Simulation summary

Compound & Symmetry & Case & Theory & Result \\
\hline
YIrSi3 & I4mm & (101) surface, ending in half a plane of Y over Si & r2SCAN & avg. surface energy γs 1.43 J/m^2; mean tensile surface stress τ (in-plane average) 1.5 N/m \\
(10-10)-oriented Zr3Ti2Ga3 surface & P63/mcm & terminated by Zr over Ti and, on the other side, terminated by ZrGa over Zr & r2SCAN & avg. surface energy γs 1.92 J/m^2; mean tensile surface stress τ (in-plane average) 1.6 N/m \\
(10-11)-oriented Sc4Zn2InGa surface & R-3m & terminated by Sc over Zn, Sc and Ga and, on the other side, terminated by In over Sc & r2SCAN & avg. surface energy γs 1.49 J/m^2; mean tensile surface stress τ (in-plane average) 1.1 N/m \\
(001)-oriented Hf2Ni3Rh3 surface & Pmmm & terminated by NiRh over HfNi and, on the other side, terminated by HfNi over 2 Rh & r2SCAN & avg. surface energy γs 2.57 J/m^2; mean tensile surface stress τ (in-plane average) 1.6 N/m \\
(100)-oriented Dy2MgGe2 surface & P4/mbm & terminated by Mg over Ge and, on the other side, terminated by Ge over Dy & r2SCAN & avg. surface energy γs 1.29 J/m^2; mean tensile surface stress τ (in-plane average) 0.8 N/m \\
(110)-oriented LuZrSb surface & I4/mmm & terminated by Zr over LuSb and, on the other side, terminated by LuSb over Zr & r2SCAN & avg. surface energy γs 1.25 J/m^2; mean tensile surface stress τ (in-plane average) 1.2 N/m \\
W3Fe3N & Fd-3m & (100) surface, ending in Fe2N2 over 2 Fe and, on the other side, ending in 2 Fe over W & r2SCAN & avg. surface energy γs 2.90 J/m^2; mean tensile surface stress τ (in-plane average) 2.3 N/m \\
(001)-oriented Ca2PdPtSn4 surface & Amm2 & terminated by Ca over 2 Sn and Pd and, on the other side, terminated by Ca over 2 Sn and Pt & r2SCAN & avg. surface energy γs 0.63 J/m^2; mean tensile surface stress τ (in-plane average) 0.5 N/m \\
Ho2Zn17 & R-3m & (10-11) surface, ending in Zn over 4 Zn and, on the other side, ending in Zn over 2 Zn & r2SCAN & avg. surface energy γs 1.27 J/m^2; mean tensile surface stress τ (in-plane average) 1.2 N/m \\
(310)-oriented Ba3Bi4O12 surface & Im-3m & terminated by a half layer of O over O and, on the other side, terminated by a half layer of O over 2 O and Ba2Bi2O2 & r2SCAN & avg. surface energy γs 0.83 J/m^2; mean tensile surface stress τ (in-plane average) 0.8 N/m \\
LaYNiPd & Amm2 & (011) surface, ending in La over Ni and, on the other side, ending in Y over Pd & r2SCAN & avg. surface energy γs 1.20 J/m^2; mean tensile surface stress τ (in-plane average) 1.6 N/m \\
(11-21)-oriented LaRu3B2 surface & P6/mmm & terminated by LaRu2B2 over Ru and, on the other side, terminated by Ru over LaRu2B2 & r2SCAN & avg. surface energy γs 1.94 J/m^2; mean tensile surface stress τ (in-plane average) 1.8 N/m \\
(101)-oriented Pr3OsO7 surface & Cmcm & terminated by O over O and O & r2SCAN & avg. surface energy γs 1.11 J/m^2; ESS − EV (filled surface states) 0.53 eV; empty surface state depth below EC 0.29 eV; mean tensile surface stress τ (in-plane average) 0.5 N/m \\
(111)-oriented Cu2MgSiSeS3 surface & Cm & terminated by S over Si, S and Cu and, on the other side, terminated by Cu over S & r2SCAN & avg. surface energy γs 0.56 J/m^2; empty surface state depth below EC 0.36 eV; mean tensile surface stress τ (in-plane average) 0.2 N/m \\
(100)-oriented Fe2MoAl surface & Fm-3m & terminated by MoAl over 2 Fe and, on the other side, terminated by 2 Fe over MoAl & r2SCAN & avg. surface energy γs 2.66 J/m^2; mean tensile surface stress τ (in-plane average) 3.1 N/m \\
(021)-oriented InAl2Sb3 surface & Cc & terminated by Sb over Al and, on the other side, terminated by In over Sb & r2SCAN+rVV10 & avg. surface energy γs 0.77 J/m^2; mean tensile surface stress τ (in-plane average) 0.4 N/m \\
BaCaAu2In2 & P-3m1 & (10-10) surface, ending in half a plane of BaCa over AuIn & r2SCAN & avg. surface energy γs 0.87 J/m^2; mean tensile surface stress τ (in-plane average) 0.3 N/m \\
(100)-oriented MgTiIrAl surface & F-43m & terminated by a half layer of TiAl over MgIr & r2SCAN & avg. surface energy γs 1.93 J/m^2; mean tensile surface stress τ (in-plane average) 2.5 N/m \\
(001)-oriented Sc3Te4 surface & C2/m & terminated by Te over Sc and, on the other side, terminated by Sc over Te & r2SCAN+rVV10 & avg. surface energy γs 0.93 J/m^2; mean tensile surface stress τ (in-plane average) 0.6 N/m \\
Cu3Cr8SnS16 & R3m & (10-11) surface, ending in S (out of 3 S) over S, Cu and 2 Cr and, on the other side, ending in Cr over 2 S (out of 3 S) and Cr & r2SCAN & avg. surface energy γs 0.75 J/m^2; mean tensile surface stress τ (in-plane average) 0.0 N/m \\
(001)-oriented MoSi2-type Ti2Zn surface & - & terminated by Zn over Ti and, on the other side, terminated by Ti over Ti & r2SCAN & avg. surface energy γs 1.79 J/m^2; mean tensile surface stress τ (in-plane average) 2.1 N/m \\
Zr6ZnSn & Pm-3 & (110) surface, ending in ZnSn over 2 Zr and, on the other side, ending in 2 Zr over 2 Zr and 2 Zr & r2SCAN & avg. surface energy γs 1.77 J/m^2; mean tensile surface stress τ (in-plane average) 1.5 N/m \\
(20-1)-oriented Ce5C6Br3 surface & C2/m & terminated by Ce over C and, on the other side, terminated by Br over Br & r2SCAN & avg. surface energy γs 0.60 J/m^2; mean tensile surface stress τ (in-plane average) 0.2 N/m \\
(001)-oriented Ba2Pd5In4 surface & Fmmm & terminated by 2 Pd over Ba and, on the other side, terminated by Ba over 2 In & r2SCAN & avg. surface energy γs 0.96 J/m^2; mean tensile surface stress τ (in-plane average) 0.7 N/m \\